crystal	space group	method	excess enthalpy over a mechanical mixture of R$\bar{3}$c InF$_3$ and R$\bar{3}$c TlF$_3$ [meV per atom]
TlInF6	R-3	MACE-MPA-0 (machine-learned potential)	-4.230